PBEsol, harmonic gives tetragonal Cs$_3$Hg$_4$F$_{12}$ [P4/mmm] a softest optical mode frequency at q = 0 in GGA-PBEsol (negative if unstable) of 19 cm-1, a PBEsol maximum zone-center phonon frequency without the nonanalytic term of 426 cm-1, a lowest phonon frequency at cell-doubling q-points (PBEsol, negative if imaginary) of -101 cm-1, a GGA-PBEsol frequency of the leading phonon instability (negative, 0 if absent) of -101 cm-1 and an ω$_{max}$ (PBEsol phonons) of 439 cm-1.

HSE06 predicts that V2F5 [C2] has an E$_g$^HSE06 of 0.21 eV.

r2SCAN+U predicts that trigonal Ac$_2$NiMnO$_6$ [P-3m1] has a crystal density of 9.01 g cm⁻³ and a formation energy ΔE$_{cp}$ relative to the most competing phases of 32 meV atom⁻¹.

r2SCAN+U+rVV10 predicts that monoclinic LiV$_2$O$_3$(OH) [P2$_1$/m] has a calculated band gap E$_g$ of 1.04 eV.

r²SCAN gives rhombohedral RbGeI$_3$ a formation energy of -0.87 eV per atom.

r²SCAN predicts that hexagonal Nb$_5$Au$_7$ [P-6m2] has a calculated band gap E$_g$ of 0.00 eV.

r²SCAN gives triclinic CoVO$_3$ [P-1] a crystal density of 5.31 g cm⁻³.

AFQMC on cohesion (against r2SCAN+rVV10) gives PbFCl-type CaHCl [P4/nmm] an AFQMC correction to the cohesive energy of -0.18 eV per atom.

GGA-PBE gives triclinic TaNbO$_5$ [P-1] a crystal density of 6.75 g cm⁻³, a formation energy ΔE$_{cp}$ relative to the most competing phases of 17 meV atom⁻¹ and a crystal binding energy relative to isolated atoms of 7.13 eV per atom.

r²SCAN gives tetragonal Bi$_3$ThO$_4$F$_5$ [P4/n] a volume of 14.3 A^3/atom.

r²SCAN gives Rb2TaSbO6 [P-6m2] a volume of 14.7 A^3/atom.

HSE06 gives tetragonal NaZnP [P4/nmm] a calculated E$_g$ (direct) of 1.77 eV.

r2SCAN+U predicts that monoclinic NiTeO$_3$·H$_2$O [P2$_1$] has a maximum local magnetic moment of 1.70 μB, a magnetisation μ$_{0M}$ of 0.00 T and an energy of the lowest non-ferromagnetic order relative to the ferromagnetic state of -11 meV per magnetic atom.

r2SCAN+rVV10 gives rhombohedral K$_3$Au$_3$Sb$_2$ [R-3m] a formation energy of -0.51 eV per atom.

r²SCAN predicts that orthorhombic LuOsB$_4$ [Cmmm] (no spin) has a crystal density of 11.43 g cm⁻³, a crystal binding energy relative to isolated atoms of 6.83 eV per atom and a total DOS at the Fermi energy of 0.16 per eV per atom.

r²SCAN gives cubic BaPb$_3$ [Pm-3m] a magnetic moment of 0.00 μ_B/atom.